Task: estimate the DFT (PBE) result for KMn2F7 in C2/c.
Answer: enthalpy of formation -2.56 eV atom⁻¹

Q: What does DFT (r2SCAN) give for La2MgTiAl2 in C2/m?
A: The enthalpy of formation is -0.27 eV atom⁻¹.

Task: estimate the r2SCANh result for Rb2NbSCl5 in Cm.
Answer: enthalpy of formation -1.83 eV atom⁻¹

Q: What does hybrid DFT (HSE06) give for Lu4Ag3F15 in P-6?
A: The enthalpy of formation is -3.36 eV atom⁻¹.

Task: estimate the DFT (r2SCAN) result for CaFe2Si2 in I4/mmm.
Answer: enthalpy of formation -0.35 eV atom⁻¹

Q: What does r2SCAN+rVV10 give for K2NiC2 in P-3m1?
A: The enthalpy of formation is 0.08 eV atom⁻¹.

Task: estimate the DFT (r2SCAN) result for forsterite (Mg2SiO4).
Answer: enthalpy of formation -3.08 eV atom⁻¹
When Mg2SiO4 (Pnma) is measured, the formation enthalpy is -2177 kJ/mol (forsterite, 298.15 K).

Q: What does DFT (r2SCAN) give for Ta2RuPtSn2 in P-4m2?
A: The enthalpy of formation is -0.47 eV atom⁻¹.

Task: estimate the r2SCANh result for SrCuSeF in P4/nmm.
Answer: enthalpy of formation -2.32 eV atom⁻¹

Q: What does DFT (r2SCAN) give for LiV3O6 in R3?
A: The enthalpy of formation is -2.61 eV atom⁻¹.

Task: estimate the DFT (PBE) result for NaAlSn2 in C2221.
Answer: enthalpy of formation -0.11 eV atom⁻¹

Task: estimate the DFT (r2SCAN) result for Sr3GdMn2O8 in Amm2.
Answer: enthalpy of formation -2.89 eV atom⁻¹

Task: estimate the DFT (r2SCAN) result for ordered Hf0.5Ti0.5Co2Si in P4/mmm.
Answer: enthalpy of formation -0.62 eV atom⁻¹

Q: What does DFT (r2SCAN) give for CaEu(CO3)2 in R-3?
A: The enthalpy of formation is -2.39 eV atom⁻¹.

Task: estimate the r2SCAN+rVV10 result for KInSn2S6 in Cm.
Answer: enthalpy of formation -0.80 eV atom⁻¹

Task: estimate the DFT (r2SCAN) result for LaNi2BiAs in P4/nmm.
Answer: enthalpy of formation -0.67 eV atom⁻¹